At the LDA level, RuAl8(100) surface [I4/mmm, No. 139] (12.6 Å thick) shows a work function of 3.84 eV.
At the PBEsol level, a (110) slab of Ti4IrCu (roughly 8 Å in thickness, outermost Cu sites occupied by Ag) shows a magnetic moment of 0.17 μB per atom.
According to PET-OMAD-S (machine-learned potential), an iodine dopant on a sulfur site (site 3 of 3) in MgCd3S3Se [Pm, No. 6] (1 out of 12) has a substitution energy of 0.82 eV.
According to LDA, SnGe9 [Cm, No. 8] has a density of states within about 0.4 eV of the Fermi level of 0.057 states/eV per atom.
At the TASK level, HfGeO4 [P-42_1m, No. 113] shows an electron effective mass of 0.75 electron masses.
According to SCAN, a neutral gallium-on-palladium antisite in MgRhPdGa [F-43m, No. 216] (32-atom supercell, referenced to the pure elements) (remark: doubtful: it includes the strain energy of another functional's geometry) has a formation energy of 1.97 eV.
At the r2SCAN+rVV10 level, the (11-20) surface of CdZn2Se2Te [P3m1] (8.4 Å film) shows an ionization energy of 5.81 eV.
According to r2SCAN+rVV10, the (11-20) surface plane of kotulskite (PdTe) [P6_3/mmc, No. 194] (12.5 Å thick) has a density of states within about 0.2 eV of the Fermi level of 0.459 states/eV per atom.
At the HSE06 level, a neutral H interstitial in RaSr2F6 [I4/mmm] (36-atom cell, from the pure elements) (remark: doubtful: it includes the strain energy of another functional's geometry) shows a formation energy of 2.42 eV.
At the AM05 level, a tin dopant on a niobium site in LiNbO2 [P6_3/mmc, No. 194] (1 out of 8) (remark: doubtful: the moment doesn't fit the electron count, so bands are partly filled on this k-mesh) shows a net spin moment of the cell of 0.875 μB and a largest spin moment on one atom of 0.129 μB.
At the r2SCAN level, CsAuS(100) surface [Cmcm, No. 63] (10.4 Å thick) shows a surface energy of 0.19 J/m².
At the PBEsol level, a neutral cesium vacancy in vacancy-ordered double perovskite Cs2ZrCl6 (supercell size: 36 atoms) shows a net spin moment of the cell of 0.996 μB and a largest spin moment on one atom of 0.035 μB.
At the B3LYP level, As substituting for Se (site 3 of 3) in In4Se3S [P63mc] (1 in 18) (remark: doubtful) shows a net spin moment of the cell of 1 μB.
According to r2SCAN+rVV10, a neutral niobium vacancy in NbWTe4 [P-3m1, No. 164] (supercell size: 48 atoms) (remark: doubtful: the cells may differ in a second way, such as a distortion that only some of them made, so their differences needn't come from the stated change) has a density of states within about 0.4 eV of the Fermi level of 0.390 states/eV per atom.
According to r2SCAN, Mn2Fe2Co3 [I4/mmm, No. 139] has a formation energy of 0.06 eV per atom.
According to vdW-DF-C09, the (100) surface of LaIrAuGa2 [P4/nmm] (6.4 Å film) has a work function of 3.82 eV.
According to vdW-DF2, a carbon dopant on a nitrogen site in In3NAsSb [Imm2, No. 44] (1 out of 5) has a density of states within about 0.4 eV of the Fermi level of 0.248 states/eV per atom.
According to HISS, Ca2Pt4Zn3Sn [P-4m2] has a density of states within about 0.4 eV of the Fermi level of 0.295 states/eV per atom.
According to RS-DDH+SOC, alpha-Zn3P2 has a calculated widest gap near the Fermi level of 0.929 eV and a calculated gap between filled and empty levels of 0.929 eV. Experiment gives Zn3P2 (P42/nmc) a band gap of 1.5 eV (tetragonal, direct).
At the r2SCAN level, a selenium dopant on a phosphorus site in Al4N3P [P3m1, No. 156] (1 out of 4) shows a substitution energy of 0.58 eV.
At the PBEsol level, a gallium dopant on a cobalt site (site 1 of 2) in Co2AuSn [Pmmm, No. 47] (1-in-16 doping, with +1% equibiaxial strain parallel to (100), a {110} plane of the underlying tetragonal lattice) shows a lattice constant a of 3.556 Å, a lattice constant b of 3.994 Å, a lattice constant c of 4.033 Å, a mean distance from the doped site to its 12 nearest neighbours of 2.747 Å and a change in volume per atom of 0.955 %.
According to r2SCAN+D3(BJ), a neutral O vacancy (site 6 of 6) in Cd3InAlO6 [R3m] (33-atom cell, from the pure elements) (remark: doubtful: it includes the strain energy of another functional's geometry) has a formation energy of 3.86 eV.
At the PBEsol level, the (100) surface of Au9Sn [C2/m] (9.3 Å film) (remark: doubtful) shows a work function of 5.09 eV.
According to vdW-DF2, the (100) surface of InAl2NP2 [Imm2] (7.5 Å film) (remark: doubtful: it includes the strain energy of another functional's geometry) has a surface energy of 0.96 J/m².